PBEsol run on AlN [P63mc], periodically ordered alloy containing 1 Mg_Al per 8 Al lattice sites, B4 parent lattice, cell formula Al7MgN8, cell symmetry P3m1, total charge 0, tensile axis [0001], uniaxial stress conditions finished: σ_true at 15% tensile strain = 36.6 GPa, σ_true at 15.6% tensile strain = 37.0 GPa, σ_true at 16.2% tensile strain = 36.6 GPa, σ_true at 16.6% tensile strain = 36.0 GPa, σ_true at 16.9% tensile strain = 37.6 GPa, σ_true at 17.5% tensile strain = 27.9 GPa
r2SCAN run on PtAl2 [Fm-3m], fluorite-type structure, in tension along [100], other stresses relaxed (remark: past the first instability in r2SCAN) finished: σ_true at 40% tensile strain = 34.6 GPa, σ_true at 42.5% tensile strain = 36.0 GPa, σ_true at 45% tensile strain = 37.1 GPa, σ_true at 47.5% tensile strain = 38.0 GPa, σ_true at 50% tensile strain = 38.5 GPa, σ_true at 52.5% tensile strain = 38.9 GPa
r2SCAN run on HfN [Fm-3m], in tension along [100], other stresses relaxed finished: σ_true at 1% tensile strain = 5.72 GPa, σ_true at 2.5% tensile strain = 12.9 GPa, σ_true at 5% tensile strain = 22.0 GPa, σ_true at 7.5% tensile strain = 28.7 GPa
r2SCAN run on SiC [P63mc], 4H polytype, in tension along [2-1-13], other stresses relaxed finished: σ_true at 15% tensile strain = 49.5 GPa, σ_true at 16.5% tensile strain = 50.1 GPa, σ_true at 17.5% tensile strain = 49.9 GPa, σ_true at 18.8% tensile strain = 48.5 GPa, σ_true at 20% tensile strain = 45.1 GPa
RPBE run on SiO2 [P3121], trigonal α-quartz lattice, stretched along [0001], other strains unconstrained finished: σ_true at 27.5% tensile strain = 41.6 GPa, σ_true at 30% tensile strain = 46.4 GPa, σ_true at 32.5% tensile strain = 51.2 GPa, σ_true at 35% tensile strain = 55.8 GPa, σ_true at 37.5% tensile strain = 60.3 GPa, σ_true at 40% tensile strain = 64.4 GPa
PBEsol run on Ir [Fm-3m], relaxed [100] tensile loading at a fixed hydrostatic pressure of −2 GPa, stress and strain measured from equilibrium at that pressure finished: σ_true at 1% tensile strain = 4.86 GPa, σ_true at 2.5% tensile strain = 11.9 GPa, σ_true at 5% tensile strain = 22.5 GPa, σ_true at 7.5% tensile strain = 31.6 GPa, σ_true at 10% tensile strain = 38.9 GPa
PBEsol run on Ge [Fd-3m], uniaxial deformation normal to the (100) planes, Poisson effect suppressed finished: σ_true at 18% tensile strain = 14.0 GPa, σ_true at 21% tensile strain = 15.0 GPa, σ_true at 24% tensile strain = 15.9 GPa, σ_true at 27% tensile strain = 16.4 GPa, σ_true at 30% tensile strain = 16.5 GPa, σ_true at 33% tensile strain = 16.4 GPa
r2SCAN run on Nb [Im-3m], under [100] uniaxial tensile stress (remark: past the first instability in r2SCAN) finished: σ_true at 7.5% tensile strain = 10.7 GPa, σ_true at 10% tensile strain = 13.6 GPa, σ_true at 12.5% tensile strain = 15.6 GPa, σ_true at 15% tensile strain = 17.0 GPa, σ_true at 17.5% tensile strain = 17.8 GPa, σ_true at 18.8% tensile strain = 17.4 GPa
r2SCAN run on Cu [Fm-3m], in tension along [110], other stresses relaxed finished: σ_true at 10% tensile strain = 4.75 GPa
PBEsol run on RuAl [Pm-3m], uniaxial deformation normal to the (111) planes, Poisson effect suppressed (remark: past the first instability in r2SCAN) finished: σ_true at 36% tensile strain = 33.0 GPa, σ_true at 39% tensile strain = 32.8 GPa, σ_true at 42% tensile strain = 32.6 GPa, σ_true at 45% tensile strain = 32.4 GPa, σ_true at 48% tensile strain = 32.1 GPa
r2SCAN run on LiNbO3 [R3c], LiNbO3-type structure, in uniaxial strain normal to (11-20), lateral lattice held finished: σ_true at 12% tensile strain = 9.70 GPa
PBEsol run on Ru [P63/mmc], under a constant hydrostatic pressure of 8 GPa, in tension along [2-1-10], other stresses relaxed, stress and strain counted from the hydrostatic state finished: σ_true at 1% tensile strain = 5.45 GPa, σ_true at 2.5% tensile strain = 12.7 GPa, σ_true at 5% tensile strain = 22.8 GPa, σ_true at 7.5% tensile strain = 29.8 GPa, σ_true at 10% tensile strain = 34.0 GPa, σ_true at 12.5% tensile strain = 35.0 GPa
PBEsol run on GaAs [F-43m], periodically ordered alloy containing 1 Y_Ga per 8 Ga lattice sites, charge-neutral Ga7YAs8 cell with F-43m symmetry, under [111] uniaxial tensile stress, remaining stresses zero finished: σ_true at 1% tensile strain = 0.79 GPa, σ_true at 2.5% tensile strain = 2.01 GPa, σ_true at 5% tensile strain = 4.02 GPa, σ_true at 7.5% tensile strain = 5.87 GPa, σ_true at 10% tensile strain = 7.37 GPa, σ_true at 12.5% tensile strain = 8.22 GPa
PBEsol run on Si [Fd-3m], periodically ordered alloy containing 1 C_Si per 32 Si lattice sites, charge-neutral Si31C cell with I-43m symmetry, under [111] uniaxial tensile stress, remaining stresses zero finished: σ_true at 13.8% tensile strain = 19.1 GPa, σ_true at 14.4% tensile strain = 19.3 GPa
PBEsol run on CoAl [Pm-3m], under [111] uniaxial tensile stress finished: σ_true at 15% tensile strain = 27.3 GPa, σ_true at 17.5% tensile strain = 28.4 GPa, σ_true at 20% tensile strain = 29.1 GPa, σ_true at 22.5% tensile strain = 29.5 GPa, σ_true at 25% tensile strain = 29.7 GPa, σ_true at 27.5% tensile strain = 29.5 GPa
r2SCAN run on InP [F-43m], uniaxial deformation normal to the (100) planes, Poisson effect suppressed finished: σ_true at 36% tensile strain = 19.4 GPa, σ_true at 39% tensile strain = 19.4 GPa, σ_true at 42% tensile strain = 19.2 GPa, σ_true at 45% tensile strain = 18.9 GPa